rev-vdW-DF2 gives ordered NiSe1.5S0.5 (C2/m) ((010) in-plane biaxial strain of +1.5%, no out-of-plane cell relaxation) an electronic DOS in a window of about ±0.4 eV centered on the Fermi energy of 0.506 states/eV per atom, a strain energy of 3.410 meV/atom and an average in-plane normal stress (+ tensile, − compressive) of 2.182 GPa.
SCAN+rVV10 gives GaNi9Sc2 (P4/mmm) an electronic DOS in a window of about ±0.4 eV centered on the Fermi energy of 0.603 states/eV per atom, a spin polarization ratio near the Fermi energy of -50.72 % and a largest local spin magnetic moment μ_spin of 0.426 Bohr magnetons.
PBEsol predicts that ZnIn5 (Pmma) has an electronic DOS in a window of about ±0.4 eV centered on the Fermi energy of 0.417 states/eV per atom.
r²SCAN+rVV10 predicts that Li9Zn2 (C2/m) has an electronic DOS in a window of about ±0.4 eV centered on the Fermi energy of 0.375 states/eV per atom.
r²SCAN-L predicts that Ti6O (P-31c) ((0001) in-plane biaxial strain of +2%, no out-of-plane cell relaxation) has an electronic DOS in a window of about ±0.4 eV centered on the Fermi energy of 0.875 states/eV per atom.
r²SCAN predicts that Lu4Sb2BiAs (R-3m) (R-3m order with 40% unlike pairs) has an electronic DOS in a window of about ±0.4 eV centered on the Fermi energy of 0.138 states/eV per atom.
LDA predicts that Al5Co2 (R-3m) (spin-polarized, FM) has an electronic DOS in a window of about ±0.4 eV centered on the Fermi energy of 0.662 states/eV per atom, a spin polarization ratio near the Fermi energy of -12.62 % and a largest local spin magnetic moment μ_spin of 0.440 Bohr magnetons.
PBEsol predicts that CaMg2Hf9P3 (P-3m1) has an electronic DOS in a window of about ±0.4 eV centered on the Fermi energy of 0.673 states/eV per atom.
r²SCAN predicts that Hg2Sn5Se3Te4 (Imm2) has an electronic DOS in a window of about ±0.4 eV centered on the Fermi energy of 0.332 states/eV per atom.
HSE06 gives BiCrTe2 (R-3m) (under 3 GPa) an electronic DOS in a window of about ±0.4 eV centered on the Fermi energy of 0.232 states/eV per atom and a largest local spin magnetic moment μ_spin of 3.123 Bohr magnetons.
PBEsol gives ordered Mg0.5Zn0.5LaIn (C2/m) (remark: doubtful: it relaxed to a cell whose proportions differ from the given one's by over 8%) an electronic DOS in a window of about ±0.4 eV centered on the Fermi energy of 0.904 states/eV per atom.
WC predicts that AlPt12Mo3 (P4/mmm) has an electronic DOS in a window of about ±0.4 eV centered on the Fermi energy of 0.947 states/eV per atom, a spin polarization ratio near the Fermi energy of 16.21 % and a largest local spin magnetic moment μ_spin of 1.298 Bohr magnetons.
PBEsol gives Mn5Si3 (P63/mcm) (biaxial ε_∥ = +0.5%, (0001) plane) (remark: doubtful: the average over energy may be far from the value at the Fermi level itself, and can even change the other way) an electronic DOS in a window of about ±0.4 eV centered on the Fermi energy of 1.185 states/eV per atom.
PBEsol predicts that Pt6TaHf2Sc3 (Cmmm) has an electronic DOS in a window of about ±0.4 eV centered on the Fermi energy of 0.810 states/eV per atom.
BEEF-vdW predicts that Sc2IrNi2Pt (P1) has an electronic DOS in a window of about ±0.4 eV centered on the Fermi energy of 0.873 states/eV per atom.
PBEsol predicts that dichromium carbide (Fddd) (biaxial ε_∥ = -3%, (001) plane) has an electronic DOS in a window of about ±0.4 eV centered on the Fermi energy of 0.734 states/eV per atom, a strain energy of 36.30 meV/atom and an average in-plane normal stress (+ tensile, − compressive) of -22.79 GPa.
r²SCAN predicts that W2ZrNbC4 (P-1) has an electronic DOS in a window of about ±0.4 eV centered on the Fermi energy of 0.358 states/eV per atom and an energy relative to the P2/m ordering of 25.67 meV/atom.
r²SCAN predicts that AlCo8NbTi2 (Fmmm) (biaxial ε_∥ = +1%, (001) plane) has an electronic DOS in a window of about ±0.4 eV centered on the Fermi energy of 0.890 states/eV per atom, a strain energy of 2.529 meV/atom and an average in-plane normal stress (+ tensile, − compressive) of 3.376 GPa.
PBEsol+SOC predicts that TaW3Se7Te (P3m1) has an electronic DOS in a window of about ±0.4 eV centered on the Fermi energy of 0.254 states/eV per atom.
LDA gives Co3U (R-3m) an electronic DOS in a window of about ±0.4 eV centered on the Fermi energy of 1.540 states/eV per atom.
mBEEF gives LaAsSb (P4/nmm) an electronic DOS in a window of about ±0.4 eV centered on the Fermi energy of 0.653 states/eV per atom.
HSE06 predicts that Co2MnCrZr2 (Cmcm) (biaxial ε_∥ = +1.5%, (100) plane) (remark: doubtful: it relaxed to a cell whose proportions differ from the given one's by over 8%) has an electronic DOS in a window of about ±0.4 eV centered on the Fermi energy of 0.560 states/eV per atom, a spin polarization ratio near the Fermi energy of -13.92 %, a largest local spin magnetic moment μ_spin of 3.994 Bohr magnetons, a strain energy of 1.900 meV/atom and an average in-plane normal stress (+ tensile, − compressive) of 1.794 GPa.
PBEsol gives Sc5GeSeS4 (C2/m) (biaxial ε_∥ = +2.4%, (010) plane) an electronic DOS in a window of about ±0.4 eV centered on the Fermi energy of 0.228 states/eV per atom, a strain energy of 12.84 meV/atom and an average in-plane normal stress (+ tensile, − compressive) of 4.125 GPa.
optB88-vdW predicts that bismuth monosulfide (P-3m1) (remark: doubtful) has an electronic DOS in a window of about ±0.4 eV centered on the Fermi energy of 0.152 states/eV per atom.